Computed values

Task: estimate the HSE06 result for SnZn3MgSiO8 (space group No. 160) (remark: doubtful: it includes the strain energy of another functional's geometry).
Answer: energy of mixing ΔE_mix (reference states: Mg4SnSiO8 and Zn4SnSiO8, both in space group F-43m) -2.135 meV/atom